Computed values

Calculations on a (101̄0)-oriented surface of α-tantalum hemicarbide (No. 164) (8.0 Å film) with DFT (PBE) yield a work function φ of 3.18 eV. Calculations on an isolated sheet of HfSTe (No. 156) (3 layers) with PBE+D3(BJ) (remark: doubtful) yield a work function φ of 4.80 eV. With DFT (PBEsol), we obtain for an isolated sheet of VCrCl₆ a work function φ of 5.79 eV. Calculations on a (112̄0)-oriented surface of AlB2-type yttrium diboride (No. 191) (11.5 Å film) with r2SCAN meta-GGA yield a work function φ of 2.95 eV. Calculations on a (110)-oriented surface of TaMn₂Al (No. 225) (8.4 Å film) with DFT (PBE) yield a work function φ of 4.67 eV. Calculations on a (001)-oriented surface of NaCl-type hafnium carbide (11.6 Å film) with DFT (PBEsol) yield a work function φ of 4.26 eV. As measured, HfC (Fm-3m) has a work function of 3.47 eV (298 K). Calculations on a (112̄0)-oriented surface of Cr₂SbTe (No. 187) (6.0 Å film) with DFT-LDA yield a work function φ of 4.47 eV. With RPBE, we obtain for a (111)-oriented surface of nickel disilicide (No. 225) (9.3 Å film) a work function φ of 4.34 eV. Measurements on NiSi2 (Fm-3m) find a work function of 5.03 eV.